Calculated properties

- amorphous SiO2 with 4.1 OH per nm², reaction [C2H3O2]* + Ta(NMe2)5 → NMe2* + [C2H3O2]Ta(NMe2)4 (Ta(NMe2)5 = pentakis(dimethylamido)tantalum) at a full inhibitor layer of acetic acid (bound by AcOH + OH* → C2H3O2* + H2O; 3.4 per nm²), less one molecule per cell,, 1.45 nm² cell: HSE06-D3(BJ)//r2SCAN+rVV10 (remark: not checked against measurements; one patch of a glass that a learned potential made; the slab has a lower form) reaction energy to the adsorbed products, relative to the separated reactants -0.81 eV
- *AlHF2 → *AlHF + *F over Mo(110): r2SCAN+rVV10//rev-vdW-DF2 (remark: this method puts whole depositions too far uphill; a bond is so stretched that an adsorbate may be little more than its pieces) ΔE_rxn (species adsorbed separately) 0.49 eV
- *CH3C → *CH2C + *H over Ir(111): RPBE//rev-vdW-DF2 (remark: not checked against measurements) ΔE_rxn (species adsorbed separately) 0.36 eV
- bare Ru(0001), reaction [C4H9N]H* + Ru(EtCp)2 → [C4H9N]Ru(EtCp)* + EtCpH (Ru(EtCp)2 = bis(ethylcyclopentadienyl)ruthenium) at a full inhibitor layer of butylamine (bound by BuNH2 → C4H10N* + ½ H2; 2.5 per nm²), 1.57 nm² cell: r2SCAN+rVV10 (remark: not checked against measurements; the separated products may be too high) overall energy change of reaction from isolated reactants to isolated products 2.42 eV
- pristine W(110), reaction AlMe3 → C3H8Al* + H* (by C-H scission; AlMe3 = trimethylaluminium) at a full inhibitor layer of butanethiol (bound by BuSH → C4H9* + S* + ½ H2; 2.7 per nm²), 1.48 nm² cell: optB88-vdW//r2SCAN+rVV10 (remark: not checked against measurements; its electronic state is in doubt; the inhibitors move aside, over an unknown barrier) reaction energy to the adsorbed products, relative to the separated reactants -1.28 eV